Compound & Case & Functional & Remark & Quadrupole coupling C_Q of ⁶⁷Zn [MHz] \\
\hline
underdense amorphous InGaZnO4 of density 5.24 g/cm³ & Zn atom (bonded to 4 O at 1.92 to 2.11 Å), pristine structure from quench run 4 & LAK on r2SCAN geometries & such values missed their lab check; a learned potential made the glass & -18.8 \\